Calculated properties

ZrSSe(Se-Zr-S)/SnSe2 in AbC CbA stacking, ZrSSe on top and its atoms listed from the bottom, stacking listed bottom to top, anions in uppercase, layers strained to a common in-plane lattice constant by r²SCAN+rVV10 (remark: not checked against measurements) => energy relative to AbC AcB stacking 65.98 meV per unit cell, interlayer spacing between the facing atomic planes 3.752 Å, electrostatic potential step (vacuum above minus below) 4.9 mV
ZrSSe over SnS2 (S, Zr and Se planes from the bottom up) at the AbC AcB/AbC BaC midpoint stacking, stacking listed bottom to top, anions in uppercase, layers strained to a common in-plane lattice constant by LDA (remark: not checked against measurements) => energy relative to AbC AcB stacking 2.39 meV per unit cell, interlayer spacing between the facing atomic planes 2.934 Å, electrostatic potential step (vacuum above minus below) -62.2 mV